Compound	Space group	System	Theory	E_f [eV/atom]
Ag₃Zr₂F₁₄	C2/m, #12	-	r2SCAN meta-GGA	-2.73
PbGeO3	R-3	-	r2SCAN meta-GGA	-1.65
Si₂H₃F₅	R3m, #160	-	optB86b-vdW	-1.98
NaRh₂B₂	C2/m, #12	nonmagnetic calculation	r2SCAN meta-GGA	-0.32